Simulation summary

Formula & Symmetry & System & Functional & Result \\
\hline
HfZrO4 & Pc & Ga on Hf's site next to Ta on Hf's site, an ordered alloy & PBE0 & binding energy Eb (positive if bound) for Ga_Hf (q = 0) + Ta_Hf (q = +1) -> (Ga_Hf–Ta_Hf) (q = +1) 0.21 eV; binding energy Eb (positive if bound) for Ga_Hf (q = -1) + Ta_Hf (q = +1) -> (Ga_Hf–Ta_Hf) (q = 0) 0.35 eV; binding energy Eb (positive if bound) for Ga_Hf (q = -1) + Ta_Hf (q = 0) -> (Ga_Hf–Ta_Hf) (q = -1) 0.07 eV; binding energy Eb (positive if bound) for Ga_Hf (q = -1) + Ta_Hf (q = -1) -> (Ga_Hf–Ta_Hf) (q = -2) 0.04 eV \\
α-SnO & P4/nmm & K on Sn's site next to K on Sn's site & hybrid DFT (HSE06) & binding energy Eb (positive if bound) for Fermi energy at the valence band edge -0.21 eV; binding energy Eb (positive if bound) for Fermi energy at mid-gap -0.21 eV; binding energy Eb (positive if bound) for Fermi energy at the conduction band edge -0.21 eV; binding energy Eb (positive if bound) for neutral defects -0.21 eV \\